First-principles data

bare Pnma-NiSi(010) (b < a, c), reaction MoCl5 → MoCl4* + Cl* at a full inhibitor layer of butanethiol (bound by BuSH → C4H9S* + H*; 4.4 per nm²), lateral cell area 1.13 nm², under 10 Pa of gas / transition-state theory on r2SCAN+rVV10 (remark: not checked against measurements; each molecule is taken to wait as the bound ion; the adsorbed precursor is ionized, so this holds only at about one per cell; the slab has a lower form; with estimated vibrations) / log10 of the attempt frequency for reaction from the adsorbed state in s⁻¹ at 400 °C: 12.5 / log k (base 10, k in s⁻¹) for the surface reaction from the adsorbed state at 400 °C: 0.5
amorphous HfO2 surface with an OH density of 6.7 nm⁻², reaction [C6H6N]* + InMe3 → Me* + [C6H6N]InMe2 (InMe3 = trimethylindium) at a full inhibitor layer of aniline (bound by aniline + OH* → C6H6N* + H2O; 4.2 per nm²), less one molecule per cell,, lateral cell area 1.19 nm², under 10 Pa of gas / transition-state theory on r2SCAN+rVV10 (remark: not checked against measurements; from a constrained structure, not a true saddle; one patch of a glass that a learned potential made; the products lie above the transition state; with estimated vibrations) / log10 of the attempt frequency for reaction from the adsorbed state in s⁻¹ at 250 °C: 9.6 / log k (base 10, k in s⁻¹) for the surface reaction from the adsorbed state at 250 °C: 0.1
bare ruthenium(0001), reaction Ir(acac)3 → Ir(acac)2* + acac* (Ir(acac)3 = tris(acetylacetonato)iridium), lateral cell area 1.57 nm², under 10 Pa of gas / transition-state theory on r2SCAN+rVV10 (remark: this method missed its lab check on sticking probabilities; crowded by its periodic images; the adsorbed molecule has a nearly broken bond; with estimated vibrations) / log10 of the attempt frequency for reaction from the adsorbed state in s⁻¹ at 250 °C: 13.6 / log k (base 10, k in s⁻¹) for the surface reaction from the adsorbed state at 250 °C: -0.5
methylated amorphous SiO2 (a model of SiOCH), with 2.8 Si-CH3 and 1.4 OH per nm², reaction O-[C3H9Si]* + Cu(hfac)2 → O-Cu(hfac)* + [C3H9Si]hfac (Cu(hfac)2 = bis(hexafluoroacetylacetonato)copper) at a full inhibitor layer of (dimethylamino)trimethylsilane (bound by SiMe3(NMe2) + H* → SiC3H9* + C2H7N; 0.7 per nm²), 1.45 nm² cell, gas at 10 Pa / transition-state theory on r2SCAN+rVV10 (remark: not checked against measurements; an unconfirmed saddle; crowded by its periodic images; one patch of a glass that a learned potential made; the slab may have a lower form; with estimated vibrations) / log10 of the attempt frequency for reaction from the adsorbed state in s⁻¹ at 250 °C: 12.3 / log k (base 10, k in s⁻¹) for the surface reaction from the adsorbed state at 250 °C: -6.7